Simulation summary

We ran r2SCAN+rVV10 on rev-vdW-DF2 geometries on an ordered monolayer of the carboxylic acid C13H10O2 (R-COOH → RCOO* + ½ H2, R = biphenyl-4-yl) on (110) face of bare tungsten (remark: not checked against measurements; a small difference, which magnifies errors) and found that its reaction energy per added molecule (on going from 4.04 to 4.72 per nm², negative if favourable) is -3.3 eV.
When the reaction RuO2F2(g) + e⁻ → RuO2F⁺(g) + F⁻(g) + e⁻ is calculated with PBE0-D3(BJ)//ωB97X-D3(BJ) (remark: not checked against measurements; the double hybrid and the other functionals disagree; a ground state's spin is unsure), the thermochemical threshold energy at 0 K is 10.64 eV.
We ran ωB97X-D3(BJ) on the transition state of the gas-phase ligand exchange MoH2Cp2 + AlH3 → MoH3Cp + AlH2Cp (triplet PES) and found that its magnitude of the imaginary frequency is 130 cm-1, its Mo-Al distance (additional bond between the two reactants) is 2.64 Å, its Mo-Al Mayer bond order (additional bond between the two reactants) is 0.50, its H-Al distance (additional bond between the two reactants) is 1.76 Å, its H-Al Mayer bond order (additional bond between the two reactants) is 0.43 and its total Hirshfeld charge on the first reactant's atoms is 0.14 e.
We ran r2SCAN on r2SCAN+rVV10 geometries on a free-standing (100) film of 3 cation layers cut from tetragonal (P42/nmc) HfO2 (indexed on a 3.6 × 3.6 × 5.2 Å cell, bare) (remark: not checked against measurements) and found that its energy of the crystal that it was cut from relative to the bulk monoclinic (P21/c) phase is 147.5 meV per cation.
When Ti at the Σ3 (111)[1-10] symmetric tilt grain boundary in bcc Mo (one solute atom per 0.69 nm²) is calculated with RPBE (remark: the same calculation in r2SCAN missed its lab check), the segregation energy from a substitutional site in bulk Mo (negative if bound) (most stable site) is 0.13 eV.
We ran a collision-limit estimate on PBE0-D3(BJ) on the gas-phase reaction Si(iPr)Cl3 → SiCl3 + iPr (remark: not checked against measurements) and found that its log10 of an upper bound on the high-pressure rate constant in s⁻¹ (200 °C) is -18.2, its log10 of an upper bound on the high-pressure rate constant in s⁻¹ (300 °C) is -11.5 and its log10 of an upper bound on the high-pressure rate constant in s⁻¹ (400 °C) is -6.8.
We ran RPBE-D3//r2SCAN+rVV10 on NF3 on clean amorphous InGaZnO4 (coverage 0.86 per nm², reacted: split into NO (with O from the surface, on O), F (on In and Zn) and 2 × F (on Ga), 3 F-N bonds opened) (remark: not checked against measurements; one small patch, and a learned potential made the glass; other products may be lower) and found that its reactive adsorption energy from the gas (negative if exothermic) is -5.47 eV.
We ran ωB97M(2)//PBE0-D3(BJ) on the gas-phase reaction InMe2(nBu) → InMe2 + nBu (remark: not checked against measurements) and found that its bond dissociation enthalpy at 298 K is 255.1 kJ/mol.
When V_O near the a-HfO2/a-InGaZnO4 interface (site in the amorphous InGaZnO4 film, 2.8 Å off interface 2, bonds to 1 gallium, 2 indium and 1 zinc) is calculated with r2SCAN (remark: one site in one model; one charge is only metastable; the glass itself may hold the carrier; the defect moves or rebonds away from this site; not converged with the cell's size; a lower structure may be missing; the same calculation in HSE06 missed its lab check), the transition level above valence band of amorphous InGaZnO4 (+2/0) is 2.30 eV.
We ran ωB97M-V//ωB97X-D3(BJ) on gas-phase elimination of atomic hydrogen from InH2(NH2)⁺ yielding InH(NH2)⁺ (remark: not checked against measurements; a structure keeps a stray imaginary mode) and found that its dissociation energy at 0 K is 1.11 eV.
We ran ωB97M-V/SMD//B3LYP-D4 on the second transition state in the aqueous oxidation of the Si-Si bond of Si(OH)3-SiH3 (a cluster model of silicon) by H2O2 with F⁻ (3 further explicit waters, etchant at 1 mol/L, its parts already together, multistep oxidation; at this point: Si-O forms, Si-Si breaks, O-O breaks and H transfer) and found that its Si-Si Wiberg bond order (bond to the leaving group) is 0.64, its intrinsic atomic orbital charge on the central Si is 1.62 e and its intrinsic atomic orbital charge on the leaving Si is 0.29 e.
We ran r2SCAN ΔSCF on HSE06 geometries on a Si atom (bonded to 2 O at 1.62 to 1.76 Å with an angle of 102°; 3.4 Å from the defect's centre; 2.4 Å into the amorphous SiO2 from the interface) at interstitial Hf (charge 0; 1.1 Å into the amorphous SiO2 from the interface) in a stack of monoclinic HfO2(001) on amorphous SiO2 (remark: atoms' shifts narrowly missed their lab check; one small model of the interface; includes a wider rearrangement of the stack; atoms move off their sites; a final state kept from drawing electrons into an empty level; the frozen core made Si's shifts 12% too large in test molecules) and found that its core-level Si 2p binding-energy shift (relative to the same atom without the defect) is -1.39 eV.
We ran r2SCAN+rVV10//rev-vdW-DF2 on the surface reaction CH2C* → CHC* + H* on the Al-terminated γ-TiAl(110) surface (remark: not checked against measurements; the slab's lower magnetic state isn't used) and found that its reaction energy (each species adsorbed separately) is -0.59 eV.
When the reaction Ru(EtCp)* + H2 → RuH(EtCp)* + H* (with that H on an atom that held the fragment) on amorphous WO3 with 4.1 OH per nm² (a model of tungsten's native oxide), carrying the product of O-H* + Ru(EtCp)2 → O-Ru(EtCp)* + EtCpH (at a gas pressure of 10 Pa, in a 1.46 nm² simulation cell) is calculated with transition-state theory on HSE06-D3(BJ)//r2SCAN+rVV10 (remark: not checked against measurements; its electronic state is in doubt; may be too low, as electrons probably enter the slab's coarsely sampled conduction band; one patch of a glass that a learned potential made; the product can fall back, so it assumes a further step that takes 1 s), the log10 of the net rate per site in s⁻¹, ignoring competing reactions (150 °C) is -15.3, the log10 of the net rate per site in s⁻¹, ignoring competing reactions (250 °C) is -14.4, the log10 of the net rate per site in s⁻¹, ignoring competing reactions (350 °C) is -13.8 and the log10 of the net rate per site in s⁻¹, ignoring competing reactions (450 °C) is -13.3.
We ran HSE06 on an O atom (bonded to 1 Al at 1.74 Å, 1 Ga at 1.85 Å and 1 Zn at 2.01 Å; 4.0 Å from the defect's centre; 1.1 Å into the amorphous InGa3Zn2O8 from the interface) at an O vacancy with added 2 H (charge +4; 1.1 Å into the amorphous Al2O3 from the interface) in a stack of amorphous Al2O3 film on amorphous InGa3Zn2O8 (remark: one small model of the interface; includes a wider rearrangement of the stack; atoms move off their sites; the passivant doesn't stay bonded at the defect) and found that its intrinsic-atomic-orbital (IAO) charge of O (ground state) is -0.96 e.
We ran CCSD(T)//ωB97X-D3(BJ) on the loss of SiH3 from Ir(SiH3)(CO) to give Ir(CO) in the gas phase (remark: not checked against measurements; includes a large, rough spin-orbit shift) and found that its bond dissociation energy at 0 K is 2.92 eV.